DFT results

Within ωB97M(2)//PBE0-D3(BJ), the gas-phase reaction ZnI → Zn + I is found to have a bond dissociation enthalpy at 298 K of 105.9 kJ/mol. Within r2SCAN-D4//ωB97X-D3(BJ), gaseous GaBr3(PMe3) (name: tribromo(trimethylphosphine)gallium) (remark: not checked against measurements) is found to have a vertical ionization energy of 8.86 eV, an adiabatic ionization energy of 8.69 eV, an adiabatic electron affinity of 0.96 eV and an anion vertical detachment energy of 2.42 eV. Within PBE0-D3(BJ)/SMD//B3LYP-D4, the aqueous MoO2(OH)-OMoO2OH + OH⁻ reaction (Mo–O cleavage, MoO3 cluster model) (hydrolysis reaction, 3 additional explicit waters, etchant concentration 1 mol/L) (remark: this method missed its lab check; the change with temperature is unreliable; the metal has fewer neighbors than in many solids, so may react far more easily than its film; the metal may hold too few waters; ωB97M-V's barriers on metals are below measured ones; forms with a further bridge, which can be much lower, were left out) is found to have a log10 of the Eyring rate per bond in s⁻¹ (80 °C, 1 mol/L of etchant) of 7.7. Within ωB97M-V//ωB97X-D3(BJ), the gas-phase dissociative electron attachment e⁻ + Nb(NMe2) → Nb + NMe2⁻ (remark: not checked against measurements) is found to have a thermochemical threshold energy at 0 K of 2.88 eV. Within LAK on r2SCAN geometries, Zr-doped InGaZnO4 (R3m, 25% of Zn sites substituted, 3.1×10²¹ cm⁻³) (Ga/Zn layer-ordered crystal, periodic neutral dopants, pristine r2SCAN cell, no SOC) (remark: not checked against measurements) is found to have a Fermi level above the conduction band edge (undoped host with as many electrons in jellium) of 2.691 eV. Within DFT (LDA), rock salt AlN with Y on 25% of the cation sites (stress-free, one quasi-random Al36Y12N48 cell) (remark: the same calculation in r2SCAN+rVV10 missed its lab check) is found to have an energy relative to the wurtzite phase of 280.7 meV per formula unit. An O atom (neighbours Ga at 1.85 Å (which has 3 O), Ga at 1.97 Å (6 O), Zn at 2.02 Å (4 O), Zn at 2.12 Å (4 O); 3.33 Å from the defect) at an O vacancy holding one H (charge 0; as H on metal; the missing O was bonded to 2 Ga and 1 Zn; nearest metals Zn at 1.9 Å, Ga at 2.0 Å, Ga at 2.0 Å, Zn at 2.5 Å and Ga at 3.3 Å) in amorphous Ga-Zn-O with Ga:Zn = 1:2 was studied in HSE06 on r2SCAN geometries (remark: a learned potential made the glass; it may ionize in a larger cell; this form is never the stable one in HSE06), where its net s spin on the atom (in its PAW sphere) equals 0.005 electrons and its net p spin on the atom (in its PAW sphere) equals 0.044 electrons. Within HISS, Pd on Hf's site in monoclinic HfO2 (P21/c) (net spin 1 μB at charge -1 and 0 μB at charge -2, in a metastable form at charge -1) (remark: a lower electronic state was found; the carrier changes its orbital on the way; from an extrapolated curve; such barriers missed their lab check, and real ones can be far lower) is found to have a classical capture barrier from the configuration-coordinate curves (electron capture at charge -1) of 0.82 eV. Within transition-state theory on optB88-vdW//r2SCAN+rVV10, the reaction [O]* + Mo(CO)6 → [O]Mo(CO)5* + CO at a full inhibitor layer of CF3COOH (bound by CF3COOH → C2OF3* + O* + ½ H2; 3.9 per nm²), less one molecule per cell, on bare molybdenum(110) (surface cell area 1.54 nm², p = 10 Pa) (remark: not checked against measurements; no saddle was found; the products lie above the transition state; with estimated vibrations) is found to have a log10 of the reaction probability per collision (250 °C) of -8.2. pseudomorphic Cu on clean TiC(100) (3-monolayer film) was studied in r2SCAN+rVV10, where its work function equals 4.47 eV, its shortest distance from the first layer to substrate C equals 1.93 Å, its Bader charge per atom of the first layer equals 0.06 e, its magnitude of the top layer's Hirshfeld spin moment per atom equals 0.00 μB and its top layer's d-band centre relative to the Fermi level equals -2.31 eV. As measured, Ni2B (I4/mcm) has a = 4.991, c = 4.247 Å (C16). Within DFT (r2SCAN), dinickel boride (I4/mcm) is found to have a lattice constant a of 4.9272 Å and a lattice constant c of 4.2122 Å. The etch step (*C)3Si(OH) + HF(g) + H2O(g) → (*C)2SiF(OH) + *CH + H2O(g) (HF breaking the Si-C back bond, with H2O as the proton's relay) on OH/4H-SiC(0001) (1 OH per surface Si site) (0.98 nm² surface cell) was studied in HSE06-D3(BJ)//r2SCAN+rVV10 (remark: on the hexagonally stacked one of this polytype's two terraces), where its computed gap of the thin slab with its surface states (before the step) equals 3.38 eV, its highest occupied level of the slab (before the step, relative to vacuum) equals -6.29 eV, its lowest unoccupied level of the slab (before the step, relative to vacuum) equals -2.91 eV, its computed gap of the thin slab with its surface states (after the step, with any gaseous product gone) equals 3.34 eV, its highest occupied level of the slab (after the step, with any gaseous product gone, relative to vacuum) equals -6.52 eV and its lowest unoccupied level of the slab (after the step, with any gaseous product gone, relative to vacuum) equals -3.18 eV. the reaction Ru(CH3C(CH2)CC(CH2)CH3)(EtCp)* → Ru(EtCp)* + CH3C(CH2)CC(CH2)CH3* on Ru(10-11) was studied in rev-vdW-DF2, where its Ru-C distance in the transition state (breaking bond) equals 2.77 Å, its magnitude of the transition state's imaginary frequency (rigid slab) equals 133 cm-1, its net Bader charge on the adsorbate in the transition state equals -0.65 e and its zero-point correction to the forward barrier equals 0.00 eV. Within DFT (PBEsol), polar orthorhombic (Pca21) Hf0.25Zr0.75O2 with uncompensated vacancies on 4.69% of the O sites (stress-free, one quasi-random Zr24Hf8O61 cell, single domain, axis 1 the long one and 3 along the polarization as counted from fluorite) (remark: not checked against measurements) is found to have an elastic constant C44 of 83 GPa, an elastic constant C55 of 87 GPa and an elastic constant C66 of 124 GPa. Within PBE0-D3(BJ), the gas-phase reaction TeH(NEt2) → TeH + NEt2 (remark: not checked against measurements; spin-orbit coupling is treated only roughly) is found to have a bond dissociation enthalpy at 298 K of 155.8 kJ/mol and a reaction entropy at 298 K and 1 bar of 158 J/(mol K). An In atom (bonded to 6 O at 2.07 to 2.25 Å) in amorphous InGaZnO4 of low density (5.53 g/cm³) (defect-free, quenched sample 5) was studied in LAK on r2SCAN geometries (remark: such values missed their lab check, which had only other elements; a learned potential made the glass; the sign means little, as η is near 1), where its quadrupole coupling C_Q of ¹¹⁵In equals -151 MHz. an isolated pair of neutral Fe and Xe atoms (lowest electronic state found, spin-unrestricted) was studied in scalar-relativistic Hartree-Fock (remark: unlike r2SCAN's), where its net number of unpaired spins (0.4 Å apart) equals 0.00, its net number of unpaired spins (1.5 Å apart) equals 4, its net number of unpaired spins (1.6 Å apart) equals 4 and its net number of unpaired spins (1.8 Å apart) equals 4. Within B2GP-PLYP-D3(BJ)//ωB97X-D3(BJ), the electron-attachment-induced cleavage of vapor-phase TaClBr into neutral TaCl and the atomic bromine anion (remark: not checked against measurements; includes a large, rough spin-orbit shift; a ground state's spin is unsure; spin-contaminated) is found to have a thermochemical threshold energy at 0 K of 1.28 eV. Within DLPNO-CCSD(T)/CBS//B3LYP-D4 plus ωB97M-V/SMD solvation with no outer waters and a literature proton hydration energy, the ligand exchange [SbCl(OH)3]⁻ + H⁺ + Cl⁻ → [SbCl2(OH)2]⁻ + H2O in water (remark: not checked against measurements, and ωB97M-V/SMD's mean absolute error on binding constants is 8.1 log units) is found to have a log10 of the equilibrium constant at 25 °C of 11.9. the ligand redistribution WOCl4(g) + SiH2Cl2(g) → WH(O)Cl3(g) + SiHCl3(g) was studied in ωB97X-D3(BJ), where its W-Cl distance (reacting bond in the first reactant) equals 2.28 Å, its W-Cl Mayer bond order (reacting bond in the first reactant) equals 1.10, its Hirshfeld charge on the W in the first reactant equals 0.69 e, its Si-H distance (reacting bond in the second reactant) equals 1.47 Å, its Si-H Mayer bond order (reacting bond in the second reactant) equals 0.94 and its Hirshfeld charge on the Si in the second reactant equals 0.35 e. Within LDA on r2SCAN+rVV10 geometries, a self-supporting (112)-cut sheet of tetragonal anatase (I41/amd) TiO2 made up of 6 layers of cations (H2O adsorbed on both faces, 3 per 29 Å² on each) (remark: not checked against measurements; these methods wrongly put other TiO2 phases below rutile) is found to have an energy relative to the bulk rutile (P42/mnm) phase and free H2O at 0 K of -372.1 meV per cation and an energy of the crystal that it was cut from relative to the bulk rutile (P42/mnm) phase of -35.8 meV per cation. The etch step *IrF + *F → IrF2(g) (the Ir is an adatom, and takes F from the terrace) on Ir(111) at a terrace loading of 3.9 F/nm² (1.02 nm² surface cell) was studied in transition-state theory on r2SCAN+rVV10 (remark: not checked against measurements; a higher saddle may lie on the way; a structure isn't fully relaxed; the products lie above the transition state), where its log10 of the rate constant of crossing the barrier in s⁻¹ (25 °C) equals 1.7, its log10 of the rate constant of crossing the barrier in s⁻¹ (250 °C) equals 6.2 and its log10 of the rate constant of crossing the barrier in s⁻¹ (600 °C) equals 8.7. Within r2SCAN+rVV10, a free-standing ZrO2 slab (parent phase: polar orthorhombic Pca21, orientation: (100), cation layers: 6) (polar axis along c, 1 HCl adsorbed on each surface per 26 Å² cell) (remark: not checked against measurements) is found to have a spacing between cation layers 1 and 2 (counted from the surface, mean of both faces) of 2.654 Å, a spacing between cation layers 2 and 3 (counted from the surface, mean of both faces) of 2.650 Å and a spacing between cation layers 3 and 4 (counted from the surface, mean of both faces) of 2.646 Å. bilayer 3R-WS2 with stacking sequence AbA-BcB from bottom to top (biaxially strained by +2%, stacking written from the bottom layer up, anion sites capitalized) was studied in rev-vdW-DF2 (remark: not checked against measurements; sensitive to the choice of valence shells), where its interlayer spacing between the facing atomic planes equals 3.027 Å.